* ordered Cd0.5Zn0.5S (P-4m2, no. 115), (100) face, 9.8 Å thick film: Stillinger-Weber (force field) surface energy 1.02 J/m2
* Ta4W5 (I4/mmm, no. 139), (101) face, 9.1 Å thick film: PBEsol N(E) within ~0.2 eV of EF 0.821 states/eV per atom
* CuCl4 (C2/m, no. 12): rev-vdW-DF2 maximum local spin moment 0.470 μ_B, median photon energy hν for optical transitions 6.691 eV
* TaNbGe (Pnma): r2SCAN+SOC N(E) within ~0.4 eV of EF 0.355 states/eV per atom
* Ti3FePd12 (P-6m2, no. 187), neutral Fe-on-Ti antisite (Fe_Ti) (site 2 of 2), 48-atom supercell: r²SCAN mean radial shift ⟨Δr⟩ of the defect's first neighbours (negative if inward) 0.001 angstrom, largest displacement of a host atom 0.010 angstrom
* V2Al3 (C2/m, no. 12): MS-B86bl N(E) within ~0.4 eV of EF 0.433 states/eV per atom
* Mg2YSnN (P4/mmm, no. 123), neutral N vacancy (V_N), 30-atom simulation cell, with respect to the elemental phases: r²SCAN formation energy E_f 2.87 eV
* ordered CaSe0.8Te0.2 (I4/m, no. 87), (001) face, 6.0 Å thick film: HSE06 average nearest-neighbor distance ⟨dNN⟩ 2.941 angstrom, slab thickness between the outermost nuclei 3.779 angstrom, minimum interatomic distance 2.907 angstrom
* SrVZnF6 (P312, no. 149), neutral Cu interstitial (Cu_i), 27-atom simulation cell, with respect to the elemental phases: BLYP (remark: doubtful: it includes the strain energy of another functional's geometry) formation energy E_f 2.81 eV
* SnTiO3 (P21/m, no. 11), (010) face, 5.6 Å thick film: PBEsol+U electron affinity 2.65 eV
* Ca3Bi3As2PSe3 (Cm, no. 8): HSE06 E_f -0.95 eV atom⁻¹
* RbScTe2 (R-3m): PBEsol V/N 32.8 A^3/atom